DFT results

We ran GFN1-xTB (tight binding) on In at the Sn position in trigonal CGe6Sn [#156] (1 in every 4 substituted) and found that its density of electronic states g(E) within roughly 0.4 eV on either side of the Fermi level is 0.129 states/eV per atom.

We ran DFT (PBE) on hexagonal AlLiSr [#194] (remark: doubtful) and found that its density of electronic states g(E) within roughly 0.4 eV on either side of the Fermi level is 0.712 states/eV per atom.